{"formula": "Ta3S2", "sg": "Aem2", "case": "r2SCAN structure, axes c < a < b", "xc": "r²SCAN", "remark": "its Fermi surface is small, so slight doping could change this greatly", "ballistic conductance per area (across the (111) plane) [×10¹⁵ S/m²]": 0.0319}
{"formula": "amorphous In-Ga oxide (In:Ga = 3:1)", "case": "In atom (neighbours O at 2.12, 2.14, 2.15, 2.19 and 2.56 Å; H at 1.82 Å; nearest metal In at 3.13 Å; 1.82 Å from the defect) at interstitial H (charge -1; as H on metal; nearest metals In at 1.8 Å, In at 1.9 Å, Ga at 3.1 Å, In at 3.2 Å and In at 3.4 Å)", "xc": "r2SCAN ΔSCF", "remark": "not checked against measurements; a learned potential made the glass; usually not the lowest form at this charge; includes a lasting rearrangement of the glass; without the cell's charged background, about 0.2 eV higher per unit of positive charge", "core-level In 3d binding-energy shift (relative to its element's mean in the defect-free film) [eV]": -0.13}
{"formula": "gaseous ZrF4(NH2Me)", "xc": "PBE0-D3(BJ)", "Zr-F distance (centre to ligand) [Å]": 1.916, "Zr-N distance (centre to ligand) [Å]": 2.437, "intrinsic atomic orbital charge on the central Zr [e]": 1.92, "Bader charge on the central Zr [e]": 2.79}
{"formula": "rutile TiO2 with 2 Al for Ti and 1 O vacancy in 16 formula units", "case": "lowest arrangement found, (100) film at +1% biaxial strain, space group P1, the ideal rutile cell's axes", "xc": "r2SCAN+rVV10", "remark": "not checked against measurements; the rutile cell can't hold a distortion that may lower it", "lattice constant a [Å]": 4.515, "lattice constant b [Å]": 4.614, "lattice constant c [Å]": 2.970, "volume per formula unit [Å³]": 30.94, "largest deviation of a cell angle from 90° [degrees]": 1.1}
{"formula": "Ce-doped monoclinic HfO₂ (P21/c) with 6.25% of cation sites substituted", "case": "Hf₃₀Ce₂O₆₄ SQS supercell, one configuration, matched to the polar phase's (111) plane at -1% biaxial strain, own lowest-energy orientation", "xc": "LDA", "remark": "not checked against measurements; the monoclinic phase is strongly distorted", "shortest edge of the pseudocubic cell [Å]": 5.011, "middle edge of the pseudocubic cell [Å]": 5.130, "longest edge of the pseudocubic cell [Å]": 5.317}
{"formula": "4-layer stack of GaSe in AbbA BccB AbbA BccB stacking", "case": "stacking listed bottom to top, anions in uppercase", "xc": "LDA", "remark": "not checked against measurements", "computed band gap [eV]": 1.19}
{"formula": "amorphous HfO2 with 6.7 OH per nm²", "case": "Hf atom (bonded to 4 N, and to O of the surface) of intact adsorbed Hf(NMe2)4, coverage 0.84 per nm²", "xc": "r2SCAN ΔSCF on r2SCAN+rVV10 geometries", "remark": "its lab check passed, but had no case like this; one small patch, and a learned potential made the glass; its calibration, in a metal, may not carry over; at best metastable, as a reacted form is lower; a bond of the surface opens; less sure for a transition metal in a compound", "core-level Hf 4f7/2 binding energy (from the vacuum level of the adsorbate-free surface, calibrated to one measured line) [eV]": 20.08}
{"formula": "wurtzite AlN", "sg": "P6₃mc, no. 186", "case": "Mo replacing Al, q = +1, 2 unpaired e⁻, directional avg., excl. free-carrier scattering", "xc": "r2SCAN + T-matrix and Boltzmann transport", "remark": "this method missed its lab check on dopants that give free carriers; the defect's scattering is probably a little low; leaves out scattering by the defect's spin or reorientation", "threshold defect concentration (lowering the lattice thermal conductivity at 300 K by 10%) [cm⁻³]": 2.7e+18, "threshold defect concentration (lowering the lattice thermal conductivity at 300 K by 50%) [cm⁻³]": 5.2e+19}
{"formula": "reaction TeCl(NCO)⁺(g) → Te(NCO)(g) + Cl⁺(g)", "xc": "ωB97M-V//ωB97X-D3(BJ)", "remark": "not checked against measurements", "dissociation energy at 0 K [eV]": 6.85}
{"formula": "RuSi", "sg": "Pm-3m", "case": "free-standing 0.44 nm thick (100) film, 3 atomic layers, both faces Si-terminated", "xc": "PBEsol on rescaled r2SCAN geometries", "remark": "this method missed its lab check on elements' work functions", "work function [eV]": 5.10}
{"formula": "electron-induced cleavage of a free TiCl₃(NH₃) molecule into neutral TiCl₃, the NH₃⁺ fragment ion and 2 outgoing electrons", "xc": "B2GP-PLYP-D3(BJ)//ωB97X-D3(BJ)", "remark": "not checked against measurements", "thermochemical threshold energy at 0 K [eV]": 11.33}
{"formula": "a-In–Ga–Zn–O with cation ratio In:Ga:Zn = 2:1:1", "case": "O atom (bonded to 3 In; 3.11 Å from the defect) at an O vacancy holding one H (charge -1; as H on metal; the missing O was bonded to 3 In and 1 Ga; nearest metals In at 1.8 Å, In at 2.4 Å, Ga at 2.6 Å, In at 3.5 Å and In at 3.6 Å)", "xc": "LAK on r2SCAN geometries", "remark": "such values missed their lab check; a learned potential made the glass; it may ionize in a larger cell; metals trap two of the electrons, and in HSE06 such forms are almost never as stable as charge +1; includes a lasting rearrangement of the glass", "quadrupole coupling C_Q of ¹⁷O [MHz]": 4.20}
{"formula": "Si", "sg": "P63/mmc", "case": "Te on Si's site at the I3 (T2) stacking fault on (0001), charge 0", "xc": "HSE06 on r2SCAN geometries (VASP)", "remark": "not checked against measurements", "segregation energy (on the site nearest the fault plane, negative if bound) [eV]": 0.090, "segregation energy (on the lowest site near the fault, negative if bound) [eV]": -0.022}
{"formula": "Hf(NEtMe)4 adsorbed on TiN(111), with a full layer of O in the places of the next N", "case": "coverage 0.68 per nm², intact", "xc": "vdW-DF2", "remark": "an idealized termination; a bond of the surface opens", "shortest bond from adsorbate N to surface Ti [Å]": 2.11}
{"formula": "isolated Nb⁰–I⁰ atom pair", "case": "putative electronic ground state", "xc": "scalar-relativistic r2SCAN", "energy of the next electron configuration found above the lowest (1.4 Å apart) [eV]": 0.09, "energy of the next electron configuration found above the lowest (1.5 Å apart) [eV]": 0.32, "energy of the next electron configuration found above the lowest (1.6 Å apart) [eV]": 0.28, "energy of the next electron configuration found above the lowest (1.8 Å apart) [eV]": 0.05, "energy of the next electron configuration found above the lowest (2 Å apart) [eV]": 0.46, "energy of the next electron configuration found above the lowest (2.2 Å apart) [eV]": 0.37}
{"formula": "gaseous MoO2Cl", "xc": "PBE0-D3(BJ)", "Mo-Cl distance (centre to ligand) [Å]": 2.259, "Mo-O distance (centre to ligand) [Å]": 1.671, "intrinsic atomic orbital charge on the central Mo [e]": 1.42, "Bader charge on the central Mo [e]": 2.16}
{"formula": "attack of aqueous F⁻ on the oxide of SiGe (modeled by the SiF₃-OGe(OH)₃ cluster) with rupture of the Si–O bond", "case": "associative attack at 1 molar etchant, with 3 more water molecules included explicitly", "xc": "ωB97M-V/C-PCM//B3LYP-D4", "remark": "this method missed its lab check; no saddle was found, so a constrained structure stands in for it; in ωB97M-V/SMD it lies below a neighboring minimum, so is no barrier from that side", "Gibbs energy of the first transition state relative to the separated reactants (Si-F forms, 25 °C) [kJ/mol]": 5.2}
{"formula": "amorphous In-Zn oxide (In:Zn = 1:3)", "case": "Zn atom (bonded to 4 O; 3.52 Å from the defect) at an O vacancy (charge +2; the missing O was bonded to 2 In and 2 Zn; nearest metals In at 2.1 Å, Zn at 2.6 Å, Zn at 2.6 Å, In at 2.7 Å and Zn at 3.2 Å)", "xc": "LAK on r2SCAN geometries", "remark": "such values missed their lab check; a learned potential made the glass; includes a lasting rearrangement of the glass", "quadrupole coupling C_Q of ⁶⁷Zn [MHz]": -8.8}
{"formula": "adsorbate-free β-Ga₂O₃(010)", "case": "Cl atom (bonded to 2 Ga of the surface) of the adsorbed product of the step HfCl4 → HfCl3* + Cl*, coverage 0.73 × 10¹⁴ cm⁻²", "xc": "HSE06 ΔSCF on r2SCAN+rVV10 geometries", "remark": "not checked against measurements; the surface is metastable, as it has a lower form; the product may have lower forms", "core-level Cl 2p3/2 binding-energy shift (relative to Cl bonded to Hf in gaseous HfCl4) [eV]": -0.74}
{"formula": "a-In–Ga–Zn–O with cation ratio In:Ga:Zn = 5:1:6", "case": "O atom (bonded to 2 In and 1 Zn; 3.10 Å from the defect) at an O vacancy holding one H (charge +1; as H on metal; the missing O was bonded to 1 In, 1 Ga and 2 Zn; nearest metals Ga at 1.8 Å, Zn at 2.0 Å, In at 2.1 Å, Zn at 2.7 Å and Zn at 3.0 Å)", "xc": "r²SCAN", "remark": "not checked against measurements; a learned potential made the glass; without the cell's charged background, about 0.2 eV higher per unit of positive charge; with the core hole its sign may differ", "initial-state O 1s binding-energy shift (relative to its element's mean in the defect-free film) [eV]": -0.55, "initial-state O 1s binding-energy shift (relative to the same atom without the defect) [eV]": 0.12}
{"formula": "monoclinic ZrO₂", "case": "pair made of F replacing O and Cl replacing O, lowest-energy structure taken separately for each charge", "xc": "HSE", "remark": "not checked against measurements", "change in formation energy at a hydrostatic volume change of -1.5% (charge +2, Fermi level at the valence band top) [meV]": 69, "change in formation energy at a hydrostatic volume change of +1.5% (charge +2, Fermi level at the valence band top) [meV]": -132, "change in formation energy at -2% biaxial strain in the (001) plane (charge +2, Fermi level at the valence band top) [meV]": 361, "change in formation energy at +2% biaxial strain in the (001) plane (charge +2, Fermi level at the valence band top) [meV]": -414, "change in formation energy at -1% strain under uniaxial stress along [100] (charge +2, Fermi level at the valence band top) [meV]": -50, "change in formation energy at +1% strain under uniaxial stress along [100] (charge +2, Fermi level at the valence band top) [meV]": 34}
{"formula": "substitutional F on the O site in amorphous In-Ga-O (In:Ga = 1:1)", "case": "charge -1, as a fluoride ion, with two electrons trapped near it, with F bonded to Ga at 1.98 Å, In at 2.27 Å", "xc": "r²SCAN", "remark": "a learned potential made the glass", "highest harmonic wavenumber of the defect's atoms, with the host held [cm-1]": 378, "Bader charge of that F [e]": -0.82}
{"formula": "zincblende AlAs", "sg": "F4̄3m, no. 216", "case": "interstitial B atom", "xc": "r²SCAN", "remark": "the guest may have taken a host atom's site", "Bader charge of the B atom (defect charge +3) [e]": 0.26}
{"formula": "amorphous InGaZnO4 of low density (5.53 g/cm³)", "case": "In atom (bonded to 6 O; 3.09 Å from the defect) at interstitial H (charge -1; as H on metal; nearest metals In at 2.0 Å, In at 2.0 Å, Zn at 2.4 Å, Zn at 2.9 Å and In at 3.1 Å)", "xc": "r²SCAN", "remark": "such values missed their lab check, which had only other elements; a learned potential made the glass; usually not the lowest form at this charge", "quadrupole coupling C_Q of ¹¹⁵In [MHz]": -312, "field-gradient asymmetry η": 0.65}